First-principles data

WZ aluminum arsenide was studied in HSE06+D3, where its formation energy equals -0.54 eV/atom. In the lab, AlAs (F-43m) shows a formation enthalpy of -29 kcal/mol.